{"formula": "WO₃", "sg": "P6₃/mcm, hexagonal", "case": "neutral O monovacancy (next to 1 W), 24-atom simulation cell", "xc": "r2SCAN", "computed largest eigenvalue gap in the neighborhood of the Fermi level [eV]": 1.511, "computed HOMO-LUMO gap [eV]": 0.000, "measured": "undoped WO3 (P21/c): band gap = 2.7 eV"}